Computed values

r2SCAN meta-GGA run on Cu2SiTe3 in No. 9, Sb incorporated on the Te sublattice (Sb_Te) (site 3 of 3), 1-in-18 replacement finished: substitution energy = 0.91 eV
DFT-LDA run on Bi4V2O11 in P-1, W substituting for V, 1 in 4 (remark: doubtful: it includes the strain energy of another functional's geometry) finished: substitution energy = 2.14 eV
WC run on Ag4HgGe2S7 in Cc, Ga substituting for Ge (site 1 of 2), 1 in 4 (remark: doubtful: it includes the strain energy of another functional's geometry) finished: substitution energy = -0.19 eV
mBEEF run on ScTl2BiS4 in No. 10, Ge incorporated on the Bi sublattice (Ge_Bi), 1-in-4 replacement (remark: doubtful: it includes the strain energy of another functional's geometry) finished: substitution energy = 1.06 eV